Simulation summary

Q: What does HSE06 give for PtAgO2 [P2/m, no. 10]?
A: The calculated band-gap energy is 1.7 eV.

Task: estimate the LDA result for RbKCo4Te4 [C2/m, no. 12] (spins alternating (110) planes).
Answer: total magnetic moment per atom 0.0 μB per atom

Q: What does HSE06+D3(BJ) give for scandium oxide fluoride [Pmmn, no. 59] (remark: doubtful)?
A: The electron band mass is 1.76 m_e.

Q: What does PBEsol give for In8AlGaAs10 [Cm, no. 8] (-1% uniaxial strain along [010])?
A: The mean atomic volume is 27 Å3/atom.

Task: estimate the r2SCAN result for TaNb [P4/nmm].
Answer: calculated density 12.63 g/cm3 and ⟨dNN⟩ 2.855 Å

Task: estimate the PET-OMAD-S (machine-learned potential) result for MgScS2 [R-3m, no. 166].
Answer: frequency of the lowest Γ-point optical mode (negative values denote imaginary frequencies) 203.8 cm-1

Task: estimate the HSE06 result for MgZn3Te4 [P-43m, no. 215].
Answer: calculated density 5.026 g/cm3, ⟨dNN⟩ 2.685 Å, cell parameter a 6.227 Å and average distance from the Te site to its 4 nearest neighbors 2.697 Å

Q: What does DD-RSH-CAM give for Sc2BiSbTe6 [Cm, no. 8]?
A: The calculated smallest direct gap is 1.020 eV.

Task: estimate the HSE06+D3 result for C7H9NO2Se [P1, no. 1] (+1.2% uniaxial strain along [001]).
Answer: mean atomic volume 10 Å3/atom

Q: What does LDA give for C7H13ClN2O5 [P21/c] (+3.6% shear strain between [001] and [010]) (remark: doubtful: the cell isn't fully relaxed)?
A: The shear stress τ is 0.122 GPa.

Q: What does MACE-MPA-0 (machine-learned potential) give for Ni12AlP3 [P4/mmm] (at 12 GPa)?
A: The mean atomic volume is 10 Å3/atom.

Task: estimate the HSE06+BSE result for lead(II) pyrophosphate [C2/m, no. 12].
Answer: spectral reflectance at 589 nm 12.35 % and refractive index at 589 nm 2.084

Task: estimate the PET-OMat-S (machine-learned potential) result for Mn2FePtNi8 [Cm, no. 8] (remark: without LO-TO splitting).
Answer: top zone-centre optical mode 298 cm-1

Q: What does HSE06+BSE give for γ-glycine (C2H5NO2) [P31, no. 144] (at 2 GPa)?
A: The binding energy of the lowest Q = 0 exciton is 3.232 eV and the real part of the complex refractive index at 589 nm with excitonic effects is 1.688.

Q: What does v2-sregTM give for MgLa4Ag2Zn [R-3m]?
A: The average DOS within approximately ±0.2 eV of the Fermi level is 1.173 states/eV per atom.

Task: estimate the PBEsol result for CaZn3O4 [Cm] (remark: doubtful).
Answer: relative permittivity εr (electronic contribution, averaged over directions) 4.569 and isotropically averaged refractive index n(λ → ∞) 2.137